First-principles data

| crystal | symmetry | method | result |
|---|---|---|---|
| PtNi5Co6 | Immm | r2SCAN | absolute value of the spin moment μ_S at the Co site (SOC included) 2.02 μB; absolute value of the spin moment μ_S at the Ni site (SOC included) 0.78 μB; absolute value of the spin moment μ_S at the Pt site (SOC included) 0.36 μB; total spin magnetic moment with spin-orbit coupling 15.18 μB per formula unit |
| CrSbSe4O12 | P21/c | r2SCAN+U | absolute value of the spin moment μ_S at the Cr site (SOC included) 2.42 μB |